* Sr2Rh3Ge5 (#72): r2SCAN meta-GGA absorption of a small sphere in water (400 to 700 nm) 20 μm²/μm³, absorption of a small sphere in water (700 to 1350 nm) 6.6 μm²/μm³
* Ca6ZrSe8 (Fm-3m): r2SCAN+rVV10 bulk modulus 48 GPa
* Pb2Bi2S5 (#164): r2SCAN+rVV10 distance to the next valence band 0.07 eV
* Li2AgRuCl8 (#10): HSE06 hybrid DFT computed band gap 1.17 eV